Simulation summary

* tetrataenite (FeNi): PBEsol lowest optical phonon frequency at Γ (imaginary shown as negative) 214.5 cm-1
* orthorhombic AgHfPd₃Zr [Imm2, orthorhombic]: SevenNet-0 (machine-learned potential) volume per atom 18 Å³ per atom